DFT results

At the r2SCAN+rVV10 level, the reaction As-As + HCl → As-Cl + H-As of one molecule with one As-As bond in vitreous As2Se3 (at one 2.53 Å bond picked for a low product, with the attacked As bonded to 2 Se and 1 As, and the leaving As to 1 Se and 2 As at angles of 85° and 95° to the bond, in the product) (remark: a learned potential made the glass) shows an As(attacked)–As(leaving) distance of 4.23 Å, a d(As–Cl) between the attacked atom and the Cl from the molecule of 2.23 Å, a separation of the migrating hydrogen from the molecule-derived chlorine of 5.00 Å and an interatomic distance between the departing As and the migrating H of 1.54 Å.
At the r2SCAN+rVV10 level, the reaction Si-O + NH3 → Si-NH2 + H-O of one molecule with one Si-O bond in vitreous Y2Si2O7 (d(Si–O) = 1.64 Å, chosen as typical, attacked SiO_4 site, leaving O coordinated by 2 Si and 1 Y (101°, 121° to the bond), molecule beside the bond, unreacted) (remark: a learned potential made the glass; other bonds change too) shows a Si–O distance (attacked atom to leaving atom) of 1.77 Å, a d(Si–N) between the attacked atom and the N from the molecule of 1.93 Å, a separation of the migrating hydrogen from the molecule-derived nitrogen of 1.06 Å and an interatomic distance between the departing O and the migrating H of 2.26 Å.
At the optB88-vdW//rev-vdW-DF2 level, OCHCH2CO* → CHCH2CO* + O* on Ir(100) (remark: not checked against measurements) shows a surface reaction energy ΔE, each adsorbate in its own cell of -0.20 eV.
At the r2SCAN on r2SCAN+rVV10 geometries level, a surface Al atom (bonded to 3 F, and to Cl of the adsorbate; 0.4 Å above the adsorbate-free surface's top heavy atom) beside reacted HfCl4 (split into Cl3Hf (on F) and Cl (on Al)) on fluorinated α-Al2O3(1-102), with 8.2 terminal F and 8.2 bridging F per nm² (coverage 0.82 per nm²) (remark: the surface is metastable, as it has a lower form; other products may be lower) shows a ground-state Bader charge of Al of 2.48 e and a Bader charge on Al in the core-hole state, including the charge of the hole of 2.89 e.
According to harmonic transition-state theory on RPBE//rev-vdW-DF2, the reaction Si2Cl6* → 2 SiCl3* on Ni/Si-terminated NiSi(111) precovered with 2.6 PF3 per nm² (1.16 nm² cell) (remark: only an estimate, as no saddle converged; may be too fast, as any rise to the separated fragments isn't counted; further bonds break past the saddle) has a log10 of the reactive sticking probability at 300 °C, assuming no blocking by the layer of -35.9.
According to r2SCAN+rVV10//rev-vdW-DF2, the RhF6* → RhF5* + F* step on RhSi(011) with Si termination, MnP prototype, axes b < a < c, and 12.6 H per nm² preadsorbed (A = 1.58 nm²) (remark: the same calculation in rev-vdW-DF2 missed its lab check on clean surfaces' barriers; any barrier to entering the layer is left out) has an E_TS − E(gas-phase reactant) of -5.64 eV.
At the DFT-r2SCAN level, a Zn atom (bonded to 4 O at 2.00 to 2.02 Å) in In-Zn-O in the amorphous phase (In:Zn at. ratio 2:1) (no defects, quench #8) (remark: such values missed their lab check; a learned potential made the glass) shows an electric quadrupole interaction constant C_Q(⁶⁷Zn) of 11.0 MHz and an electric-field-gradient (EFG) asymmetry η of 0.63.
At the PBEsol ΔSCF on r2SCAN+rVV10 geometries level, a B atom (bonded to 3 C, and to O of the surface) of intact adsorbed BMe3 on OH/H-terminated Si(100)-(2×1) (one of each per dimer, all OH on the same side of the dimer row) (surface coverage 0.85 nm⁻²) (remark: not checked against measurements; the surface is metastable, as it has a lower form) shows a core-level B 1s binding-energy shift (relative to B bonded to 3 C in gaseous BMe3) of -2.47 eV.
At the r2SCAN ΔSCF on r2SCAN+rVV10 geometries level, a C atom (in C6H17HfN3; bonded to 2 H, N and Hf) of the adsorbed product of the step O-Hf(NMe2)3* + O → O-Hf(NMe2)2(NMeCH2)* + OH (earlier: Hf(NMe2)4 binds at O-H and loses NMe2 as HNMe2) on surface-hydroxylated m-HfO2(-111) (2.3 OH_t and 2.3 OH_br per nm²) (surface coverage 0.76 nm⁻²) (remark: its lab check passed, but had no case like this; the product may have lower forms; less sure, as electrons probably drifted into a level that the hole pulls down; about the mean of a spin-split line) shows an E_B(C 1s) (adsorbate-free surface E_vac = 0, calibrated to one experimental line) of 289.64 eV.
At the rev-vdW-DF2//r2SCAN+rVV10 level, the reaction C2H4(g) → C2H4* (addition to dangling bonds; one C atom bonds to each site) at the two atoms of one dimer (bare C and bare C) on otherwise H-covered diamond(001)-2×1 (1.01 nm² cell) (remark: not checked against measurements) shows an adsorption energy before reaction (negative if bound) of -0.19 eV and a reaction energy with the separated reactants as the zero of energy, to the product of -3.00 eV.
According to ωB97M-V/SMD//B3LYP-D4, the wet-etch step in which HF, with H3O⁺ present, breaks the Si-Si bond of SiF2-Si on an edge of a ten-atom silicon cluster terminated by H (cluster model of the (100) Si face), in aqueous solution (associative mechanism, not the lowest pathway located, 3 additional explicit waters, preformed etchant complex at 1 mol/L) (remark: this method missed its lab check) has a free energy of activation ΔG_act (25 °C, max. rise from reactants or any prior minimum) of 93.6 kJ mol⁻¹.
According to DFT-PBEsol, anatase TiO2 with 2 In for Ti and 1 Mo for Ti in 16 formula units (lowest arrangement found, stress-free, space group C2, the ideal anatase cell's axes a ≤ b, single domain at 0 K and fixed strain) (remark: the same calculation in r2SCAN+rVV10 missed its lab check; functionals disagree on whether it's polar; seems to include a switch that may be irreversible; the cell is polar, so this may be a frozen ferroelectric's response) has an effective dielectric constant along the b axis over a ±1 MV/cm field range of 83.4, an induced polarization ΔP_b at 1 MV/cm (E ∥ b, polarity with the weaker response) of 4.80 μC/cm², an ESD at 1 MV/cm along b (stiffer bias polarity) of 2.35 J/cm³, a change in polarization on applying 1 MV/cm along the softer of the ±b directions of 9.79 μC/cm² and a charged energy density for a b-axis field of 1 MV/cm with the dielectrically softer polarity of 2.47 J/cm³.